First-principles data

| Crystal | Space group | Functional | Remark | Hole eff. mass (directional harmonic avg.) [m_0] |
|---|---|---|---|---|
| GaHKP | P3m1 | r2SCAN | doubtful: two programs disagree under PBEsol | 0.329 |
| AlGa3S6 | P1 | r²SCAN+D3(BJ)-ATM | doubtful | 1.022 |